| crystal | method | bulk modulus [GPa] |
|---|---|---|
| stannite-type Cu2HgSiTe4 | r2SCAN+rVV10 | 57 |